With r²SCAN, we obtain for ScCu₆Ga₄ [P6̄m2, No. 187] an absorption cross section per unit volume of a small sphere in water from 400 to 700 nm of 16 μm²/μm³ and an absorption cross section per unit volume of a small sphere in water from 700 to 1350 nm of 4.5 μm²/μm³.